{"formula": "aminated (001) surface of monoclinic HfO2 with 3.8 bridging NH2 and 3.8 bridging OH groups per nm²", "case": "O atom (bonded to H and O; accepting an H bond from N, donating an H bond to O) of intact adsorbed H2O2, adsorption density 0.95 nm⁻²", "xc": "r2SCAN on r2SCAN+rVV10 geometries", "remark": "the surface is metastable, as it has a lower form", "Bader charge on O in the ground state [e]": -0.69}
{"formula": "oxidation of the Si-Si bond in the silicon cluster model SiH2F-SiH3 by aqueous H2O2/NH3", "case": "stepwise oxidation mechanism, with 3 additional explicit waters, etchant as a preformed complex at 1 M", "xc": "r2SCAN-D4/SMD//B3LYP-D4", "remark": "this method missed its lab check", "overall free-energy barrier ΔG‡ (25 °C, largest climb from the reactants or any earlier minimum) [kJ/mol]": 19.0, "log10 of the per-bond transition state theory rate in s⁻¹ at 25 °C with 1 M preformed etchant complex": 9.5}